Simulation summary

Calculations on Mo$_2$NbSeTe$_7$Ti (space group #6) with PET-OMat-S (machine-learned potential) (remark: doubtful: it includes the strain energy of another functional's geometry) yield an enthalpy of mixing ΔH$_{mix}$ from the Pmm2 end members TiMo$_2$NbSe$_8$ and TiMo$_2$NbTe$_8$ of 5.005 meV/atom.